One Ar atom in OSG network (SiCOH) of composition Si₃₂C₁₆O₄₈H₃₂ whose bridging units are 25% CH₂ (one cell's bottleneck, 8 Si/3 C/5 O ring, center 1.76 Å from nearest pristine-glass atom, min. contact 2.32 Å (Ar–H)) was studied in transition-state theory on r²SCAN+rVV10 (remark: not checked against measurements; the glass is a bond-switching model; uncertain by an order of magnitude or more; a real film may be far more permeable), where its cell-specific log10 permeability (mol/(m s Pa), dilute gas, T = 200 °C) equals -20.2 and its cell-specific log10 permeability (mol/(m s Pa), dilute gas, T = 400 °C) equals -18.4. Within transition-state theory on r²SCAN+rVV10, one Kr atom in Si₃₂P₄O₇₄ model of phosphosilicate glass with one phosphorus atom per eight silicon atoms (at the bottleneck of one simulation cell, within a ring of 11 Si, 1 P and 12 O, centered 2.07 Å from the nearest atom of the unperturbed glass, shortest contact Kr···O 2.65 Å) (remark: not checked against measurements; the glass is a bond-switching model; uncertain by an order of magnitude or more; a real film may be far more permeable) is found to have a cell-specific log10 permeability (mol/(m s Pa), dilute gas, T = 25 °C) of -37.8, a cell-specific log10 permeability (mol/(m s Pa), dilute gas, T = 200 °C) of -29.1, a cell-specific log10 permeability (mol/(m s Pa), dilute gas, T = 400 °C) of -24.7 and a cell-specific log10 permeability (mol/(m s Pa), dilute gas, T = 900 °C) of -20.2. One N2 molecule in SiO₂ (amorphous) was studied in transition-state theory on r²SCAN on r²SCAN+rVV10 geometries (remark: not checked against measurements; a learned potential made the glass; uncertain by an order of magnitude or more), where its 5-cell median of log₁₀ permeability at 25 °C in the dilute limit, with permeability in mol·m/(m²·s·Pa) equals -34.2, its 5-cell median of log₁₀ permeability at 200 °C in the dilute limit, with permeability in mol·m/(m²·s·Pa) equals -27.1, its 5-cell median of log₁₀ permeability at 400 °C in the dilute limit, with permeability in mol·m/(m²·s·Pa) equals -23.5 and its 5-cell median of log₁₀ permeability at 900 °C in the dilute limit, with permeability in mol·m/(m²·s·Pa) equals -19.7. One Cl2 molecule in porous methylated silica glass (SiCOH) containing two CH3 groups per three Si (modeled by Si₂₇C₁₈O₄₅H₅₄) (at one supercell's bottleneck, with a closest Cl–H contact of 2.64 Å and its centre 3.03 Å from the nearest atom of the empty host) was studied in transition-state theory on r²SCAN+rVV10 (remark: not checked against measurements; the glass is a bond-switching model; for the intact gas, which may also react with the glass; a lower path may be missing; uncertain by an order of magnitude or more; a real film may be far more permeable), where its cell-specific log10 permeability (mol/(m s Pa), dilute gas, T = 200 °C) equals -11.4 and its cell-specific log10 permeability (mol/(m s Pa), dilute gas, T = 400 °C) equals -12.2. One Ar atom in hydrogen-free silicon oxycarbide glass with 9 atomic percent carbon (simulated as Si₄₂C₁₀O₆₄) was studied in transition-state theory on rev-vdW-DF2 on r²SCAN+rVV10 geometries (remark: not checked against measurements; the glass is a bond-switching model; may hold only below about 10^5 Pa; uncertain by an order of magnitude or more; a real film may be far more permeable; in some cells the top is approximate, as no saddle converged), where its 5-cell median of log₁₀ permeability at 25 °C in the dilute limit, with permeability in mol·m/(m²·s·Pa) equals -32.5. One HF molecule in a-Si:H with C_H = 10 at.% (simulation cell: H₁₂Si₁₀₈) (passing through the 16-membered silicon ring at one cell's bottleneck, centered 1.39 Å from the nearest atom of the glass before gas insertion, closest approach H to H 1.22 Å) was studied in transition-state theory on r²SCAN+rVV10 (remark: not checked against measurements; a learned potential made the glass; for the intact gas, which may also react with the glass; uncertain by an order of magnitude or more; a real film may be far more permeable), where its cell-specific log10 permeability (mol/(m s Pa), dilute gas, T = 25 °C) equals -27.8, its cell-specific log10 permeability (mol/(m s Pa), dilute gas, T = 200 °C) equals -23.1 and its cell-specific log10 permeability (mol/(m s Pa), dilute gas, T = 400 °C) equals -20.7. One NO molecule in Si₄O₅N₂ (amorphous) (passing through a ring of 8 Si, 3 N and 5 O at one cell's bottleneck, centered 1.97 Å from the nearest atom of the glass before gas insertion, closest approach O to O 2.41 Å) was studied in transition-state theory on r²SCAN+rVV10 (remark: not checked against measurements; a learned potential made the glass; the search can miss sites where the gas takes an electron or reacts; uncertain by an order of magnitude or more; a real film may be far more permeable), where its cell-specific log10 permeability (mol/(m s Pa), dilute gas, T = 25 °C) equals -28.6, its cell-specific log10 permeability (mol/(m s Pa), dilute gas, T = 200 °C) equals -23.7, its cell-specific log10 permeability (mol/(m s Pa), dilute gas, T = 400 °C) equals -21.2 and its cell-specific log10 permeability (mol/(m s Pa), dilute gas, T = 900 °C) equals -18.5. One HCl molecule in hydrogenated amorphous silicon carbonitride (SiCN:H) with 39% H (modelled as Si36N22C28H54) (at one cell's bottleneck, centred 0.98 Å from the nearest atom of the undisturbed glass, closest contact H to H 2.05 Å) was studied in transition-state theory on r²SCAN+rVV10 (remark: not checked against measurements; the glass is a bond-switching model; for the intact gas, which may also react with the glass; the gas reacts beyond the saddle; uncertain by an order of magnitude or more; a real film may be far more permeable), where its cell-specific log10 permeability (mol/(m s Pa), dilute gas, T = 200 °C) equals -33.5 and its cell-specific log10 permeability (mol/(m s Pa), dilute gas, T = 400 °C) equals -27.9. One HF molecule in SiO₂ glass with six Si atoms per OH group (represented by Si₃₆O₇₅H₆) was studied in transition-state theory on PBE0-D3(BJ) on r²SCAN+rVV10 geometries (remark: not checked against measurements; the glass is a bond-switching model; uncertain by an order of magnitude or more; a real film may be far more permeable; in some cells a lower path may be missing), where its 5-cell median of log₁₀ permeability at 200 °C in the dilute limit, with permeability in mol·m/(m²·s·Pa) equals -16.7 and its 5-cell median of log₁₀ permeability at 400 °C in the dilute limit, with permeability in mol·m/(m²·s·Pa) equals -16.2. One NH3 molecule in hydrogenated a-C containing 36 atom % H (C₉₆H₅₄ supercell) (single-cell bottleneck, center-to-nearest-atom distance 1.77 Å in the pristine glass, closest gas–glass approach 1.65 Å between H and H) was studied in transition-state theory on r²SCAN+rVV10 (remark: not checked against measurements; the glass is a bond-switching model; for the intact gas, which may also react with the glass; uncertain by an order of magnitude or more; a real film may be far more permeable), where its cell-specific log10 permeability (mol/(m s Pa), dilute gas, T = 200 °C) equals -28.6 and its cell-specific log10 permeability (mol/(m s Pa), dilute gas, T = 400 °C) equals -24.6. Within transition-state theory on r²SCAN+rVV10, one HCl molecule in organosilicate glass (SiCOH) with one methyl group to three Si (modelled as Si30C10O55H30) (at one cell's bottleneck, centred 1.31 Å from the nearest atom of the undisturbed glass, closest contact H to H 2.37 Å) (remark: not checked against measurements; the glass is a bond-switching model; what the saddle joins is unconfirmed; a lower path may be missing; the top is approximate, as no saddle converged; uncertain by an order of magnitude or more; a real film may be far more permeable) is found to have a cell-specific log10 permeability (mol/(m s Pa), dilute gas, T = 200 °C) of -20.6 and a cell-specific log10 permeability (mol/(m s Pa), dilute gas, T = 400 °C) of -18.8. Within transition-state theory on r²SCAN on r²SCAN+rVV10 geometries, one He atom in HfAl₂O₅ (amorphous) (remark: not checked against measurements; a learned potential made the glass; uncertain by an order of magnitude or more; a real film may be far more permeable) is found to have a 5-cell median of log₁₀ permeability at 25 °C in the dilute limit, with permeability in mol·m/(m²·s·Pa) of -42.6, a 5-cell median of log₁₀ permeability at 200 °C in the dilute limit, with permeability in mol·m/(m²·s·Pa) of -31.8 and a 5-cell median of log₁₀ permeability at 400 °C in the dilute limit, with permeability in mol·m/(m²·s·Pa) of -26.4. One CH4 molecule in a-SiBCN containing 8 at.% H (Si₂₈B₂₄N₅₄C₈H₁₀ cell) was studied in transition-state theory on PBE0-D3(BJ) on r²SCAN+rVV10 geometries (remark: not checked against measurements; the glass is a bond-switching model; may hold only below about 10^5 Pa; for the intact gas, which may also react with the glass; uncertain by an order of magnitude or more; a real film may be far more permeable), where its 5-cell median of log₁₀ permeability at 25 °C in the dilute limit, with permeability in mol·m/(m²·s·Pa) equals -47.7. One N2 molecule in hydrogenated amorphous silicon nitride (SiN:H) with 20% H (modelled as Si44N62H26) (at one cell's bottleneck, in a ring of 6 Si and 6 N atoms, centred 1.07 Å from the nearest atom of the undisturbed glass, closest contact N to H 2.14 Å) was studied in transition-state theory on r²SCAN+rVV10 (remark: not checked against measurements; the glass is a bond-switching model; for the intact gas, which may also react with the glass; uncertain by an order of magnitude or more; a real film may be far more permeable), where its cell-specific log10 permeability (mol/(m s Pa), dilute gas, T = 25 °C) equals -77.6, its cell-specific log10 permeability (mol/(m s Pa), dilute gas, T = 200 °C) equals -54.6 and its cell-specific log10 permeability (mol/(m s Pa), dilute gas, T = 400 °C) equals -42.8. Within transition-state theory on r²SCAN+rVV10, one N2 molecule in organosilicate glass (SiCOH) with one methyl group to each Si (modelled as Si22C22O33H66) (remark: not checked against measurements; the glass is a bond-switching model; uncertain by an order of magnitude or more; a real film may be far more permeable; in some cells what the saddle joins is unconfirmed, or a lower path may be missing, or the top is approximate, as no saddle converged, or the gas only turns or shifts at the saddle, or one of the path's saddles is unconfirmed, so the barrier may be too low) is found to have a 5-cell median of log₁₀ permeability at 25 °C in the dilute limit, with permeability in mol·m/(m²·s·Pa) of -18.6, a 5-cell median of log₁₀ permeability at 200 °C in the dilute limit, with permeability in mol·m/(m²·s·Pa) of -17.1 and a 5-cell median of log₁₀ permeability at 400 °C in the dilute limit, with permeability in mol·m/(m²·s·Pa) of -16.2. Within transition-state theory on r²SCAN+rVV10, one NO molecule in amorphous Si₄₆N₃₂C₂₆H₂₈ (SiCN:H, [H] = 21 at.%) (at one supercell's bottleneck, with a closest O–H contact of 1.93 Å and its centre 1.83 Å from the nearest atom of the empty host) (remark: not checked against measurements; the glass is a bond-switching model; the search can miss sites where the gas takes an electron or reacts; for the intact gas, which may also react with the glass; the gas reacts beyond the saddle; uncertain by an order of magnitude or more; a real film may be far more permeable) is found to have a cell-specific log10 permeability (mol/(m s Pa), dilute gas, T = 25 °C) of -31.6, a cell-specific log10 permeability (mol/(m s Pa), dilute gas, T = 200 °C) of -25.7 and a cell-specific log10 permeability (mol/(m s Pa), dilute gas, T = 400 °C) of -22.7. One Kr atom in a-SiOCN containing 11 at.% H (Si₄₀O₄₀N₁₈C₁₀H₁₄ cell) (in the ring of 11 Si, 2 C, 2 N and 7 O atoms forming one cell's bottleneck, centered 2.29 Å from the closest atom of the undeformed glass, with a closest contact of 2.47 Å between Kr and H) was studied in transition-state theory on r²SCAN+rVV10 (remark: not checked against measurements; the glass is a bond-switching model; may hold only below about 10^4 Pa; uncertain by an order of magnitude or more; a real film may be far more permeable), where its cell-specific log10 permeability (mol/(m s Pa), dilute gas, T = 25 °C) equals -23.7. Within transition-state theory on r²SCAN+rVV10, one Kr atom in hydrogenated amorphous silicon carbide (a-SiC:H, 42 at.% H, Si₄₀C₄₄H₆₀ cell) (at one supercell's bottleneck, with a closest Kr–H contact of 2.28 Å and its centre 1.42 Å from the nearest atom of the empty host) (remark: not checked against measurements; the glass is a bond-switching model; uncertain by an order of magnitude or more; a real film may be far more permeable) is found to have a cell-specific log10 permeability (mol/(m s Pa), dilute gas, T = 25 °C) of -68.0, a cell-specific log10 permeability (mol/(m s Pa), dilute gas, T = 200 °C) of -48.3 and a cell-specific log10 permeability (mol/(m s Pa), dilute gas, T = 400 °C) of -38.2. Within transition-state theory on r²SCAN+rVV10, one Kr atom in HfO₂ (amorphous) (at one supercell's bottleneck, with a closest Kr–O contact of 2.43 Å and its centre 1.18 Å from the nearest atom of the empty host) (remark: not checked against measurements; a learned potential made the glass; bonds of the glass change; the gas only turns or shifts at the saddle; the barrier is only a lower bound for its path; a lower path may be missing; uncertain by an order of magnitude or more; a real film may be far more permeable) is found to have a cell-specific log10 permeability (mol/(m s Pa), dilute gas, T = 25 °C) of -138.9, a cell-specific log10 permeability (mol/(m s Pa), dilute gas, T = 200 °C) of -92.9 and a cell-specific log10 permeability (mol/(m s Pa), dilute gas, T = 400 °C) of -69.7. One Ar atom in Si₃₀B₈O₇₂ glass (a borosilicate with cation ratio B:Si = 4:15) (one cell's permeation bottleneck, inside a 7 Si/3 B/10 O ring, center 2.34 Å from the nearest original glass atom position, tightest contact 2.71 Å from Ar to B) was studied in transition-state theory on r²SCAN+rVV10 (remark: not checked against measurements; the glass is a bond-switching model; uncertain by an order of magnitude or more; a real film may be far more permeable), where its cell-specific log10 permeability (mol/(m s Pa), dilute gas, T = 200 °C) equals -18.3, its cell-specific log10 permeability (mol/(m s Pa), dilute gas, T = 400 °C) equals -16.8 and its cell-specific log10 permeability (mol/(m s Pa), dilute gas, T = 900 °C) equals -15.3. One Ne atom in Nb₂O₅ (amorphous) (passing through a ring of 7 Nb and 7 O at one periodic cell's bottleneck, centred 1.17 Å from the nearest atom of the undisturbed structure, closest contact 2.35 Å between Ne of the gas and O of the glass) was studied in transition-state theory on r²SCAN+rVV10 (remark: not checked against measurements; a learned potential made the glass; bonds of the glass change; the top is approximate, as no saddle converged; uncertain by an order of magnitude or more; a real film may be far more permeable), where its cell-specific log10 permeability (mol/(m s Pa), dilute gas, T = 25 °C) equals -27.6, its cell-specific log10 permeability (mol/(m s Pa), dilute gas, T = 200 °C) equals -22.4 and its cell-specific log10 permeability (mol/(m s Pa), dilute gas, T = 400 °C) equals -19.8. Within transition-state theory on r²SCAN+rVV10, one Ar atom in Si₂N₂O (amorphous) (at the bottleneck of one simulation cell, within a ring of 5 Si, 4 N and 1 O, centered 1.82 Å from the nearest atom of the unperturbed glass, shortest contact Ar···O 2.37 Å) (remark: not checked against measurements; a learned potential made the glass; uncertain by an order of magnitude or more; a real film may be far more permeable) is found to have a cell-specific log10 permeability (mol/(m s Pa), dilute gas, T = 25 °C) of -109.1, a cell-specific log10 permeability (mol/(m s Pa), dilute gas, T = 200 °C) of -74.1, a cell-specific log10 permeability (mol/(m s Pa), dilute gas, T = 400 °C) of -56.4 and a cell-specific log10 permeability (mol/(m s Pa), dilute gas, T = 900 °C) of -38.6. One Ne atom in BPSG with an atomic ratio B:P:Si = 3:2:14 (modeled as Si₂₈B₆P₄O₇₅) was studied in transition-state theory on r²SCAN on r²SCAN+rVV10 geometries (remark: not checked against measurements; the glass is a bond-switching model; uncertain by an order of magnitude or more; a real film may be far more permeable; in some cells the top is approximate, as no saddle converged), where its 5-cell median of log₁₀ permeability at 25 °C in the dilute limit, with permeability in mol·m/(m²·s·Pa) equals -19.3, its 5-cell median of log₁₀ permeability at 200 °C in the dilute limit, with permeability in mol·m/(m²·s·Pa) equals -17.1, its 5-cell median of log₁₀ permeability at 400 °C in the dilute limit, with permeability in mol·m/(m²·s·Pa) equals -16.0 and its 5-cell median of log₁₀ permeability at 900 °C in the dilute limit, with permeability in mol·m/(m²·s·Pa) equals -14.9. One Ar atom in AlN (amorphous) (bottleneck in one glass cell, ring composition 6 Al + 6 N, center-to-nearest-atom distance 1.91 Å in the unperturbed host, shortest contact r(Ar···Al) = 2.25 Å) was studied in transition-state theory on r²SCAN+rVV10 (remark: not checked against measurements; a learned potential made the glass; bonds of the glass change; a lower path may be missing; uncertain by an order of magnitude or more; a real film may be far more permeable), where its cell-specific log10 permeability (mol/(m s Pa), dilute gas, T = 25 °C) equals -135.5, its cell-specific log10 permeability (mol/(m s Pa), dilute gas, T = 200 °C) equals -90.8 and its cell-specific log10 permeability (mol/(m s Pa), dilute gas, T = 400 °C) equals -68.1.